Simulation summary

We ran r2SCAN on the neutral point defect v_Te (next to 1 Hf and 2 Ti) in a sheet of Hf₂TiSe₄Te₂ (27-atom cell, from the pure elements) and found that its formation energy E_f is 1.78 eV.

When a neutral Ag vacancy (8-fold site) in Sr7Pd2Ag2 in Imm2 (33-atom cell, from the pure elements) is calculated with r2SCAN, the formation energy E_f is 0.65 eV.

We ran optPBE-vdW on the neutral point defect Oᵢ in polonium sulfide (PoS) in No. 1 (24-atom cell, S-rich) (remark: doubtful: it includes the strain energy of another functional's geometry) and found that its formation energy E_f is -0.82 eV.

When the neutral point defect In_Zn in SrRhZnIn in No. 160 (32-atom cell, from the pure elements) is calculated with SevenNet-l3i5 (machine-learned potential), the formation energy E_f is -0.03 eV.

When the neutral point defect v_Si (site 5 of 8) in GeSi₁₁ in No. 42 (36-atom cell, Ge-rich) is calculated with HSE06 (remark: doubtful: it includes the strain energy of another functional's geometry), the formation energy E_f is 4.15 eV.

We ran PET-OMAD-S (machine-learned potential) on the neutral point defect v_Al in ordered Ga₁.₅Al₀.₅NAs in No. 6 (32-atom cell, from the pure elements) and found that its formation energy E_f is 1.60 eV.

We ran r2SCAN on the neutral point defect v_Te in Sc₆PtTe₂ in No. 157 (27-atom cell, from the pure elements) and found that its formation energy E_f is 4.36 eV.

We ran r2SCAN on the neutral point defect Oᵢ in CaV₄O₈ in No. 1 (26-atom cell, from the pure elements) (remark: doubtful: the cells may differ in a second way, such as a distortion that only some of them made, so their differences needn't come from the stated change) and found that its formation energy E_f is -1.27 eV.

We ran r2SCAN on the neutral point defect v_Zr (14-fold site) in ScZr₄N in No. 2 (36-atom cell, from the pure elements) and found that its formation energy E_f is 3.57 eV.

When the neutral point defect v_Na (site 2 of 2) in NaAuGe in No. 44 (24-atom cell, from the pure elements) is calculated with PBEsol, the formation energy E_f is 1.72 eV.

We ran PBEsol on the neutral point defect Cd_Cr in CdCrF₆ in No. 148 (32-atom cell, from the pure elements) and found that its formation energy E_f is 5.15 eV.

We ran r²SCAN+SOC on the neutral point defect Sb_In (site 2 of 3) in In₅Al₂Sb₇ in No. 1 (42-atom cell, from the pure elements) (remark: doubtful: it includes the strain energy of another functional's geometry) and found that its formation energy E_f is 1.69 eV.

When the neutral point defect Caᵢ in Ba₂Ca₂PBiO in No. 107 (35-atom cell, from the pure elements) is calculated with PBEsol, the formation energy E_f is 1.92 eV.

We ran PBEsol on a neutral Y vacancy (next to 3 As, 1 S and 2 Te) in Y6As3TeS2 in C2/m (36-atom cell, from the pure elements) (remark: doubtful: it relaxed to a cell whose proportions differ from the given one's by over 8%) and found that its formation energy E_f is 2.63 eV.

When the neutral point defect v_Pt in SrCaPt in No. 216 (48-atom cell, from the pure elements) is calculated with SCAN+rVV10 (remark: doubtful: it includes the strain energy of another functional's geometry), the formation energy E_f is 2.68 eV.

We ran HSE06 on the neutral point defect v_Sn in ordered Sn₀.₁₂₅Si₀.₃₇₅Ge₀.₅ in No. 42 (32-atom cell, from the pure elements) (remark: doubtful: it includes the strain energy of another functional's geometry) and found that its formation energy E_f is 3.17 eV.